Computed values

Formula & Symmetry & System & Functional & Result \\
\hline
ZrO$_{2}$ & #29 & zirconium-site niobium & DD-RSH-CAM & distance from the Nb atom to its nearest neighbour, O (charge +1) 1.87 Å; displacement of the Nb atom from the lattice site (charge +1) 0.02 Å; distance from the Nb atom to its nearest neighbour, O (charge 0) 2.03 Å; displacement of the Nb atom from the lattice site (charge 0) 0.04 Å; distance from the Nb atom to its nearest neighbour, O (charge -1) 2.13 Å; displacement of the Nb atom from the lattice site (charge -1) 0.05 Å \\
quartz (SiO$_{2}$) & #154 & silicon-site niobium & HSE06 hybrid DFT & distance from the Nb atom to its nearest neighbour, O (charge +1) 1.82 Å; displacement of the Nb atom from the lattice site (charge +1) 0.11 Å; distance from the Nb atom to its nearest neighbour, O (charge 0) 1.89 Å; displacement of the Nb atom from the lattice site (charge 0) 0.11 Å; distance from the Nb atom to its nearest neighbour, O (charge -2) 1.82 Å; displacement of the Nb atom from the lattice site (charge -2) 0.68 Å \\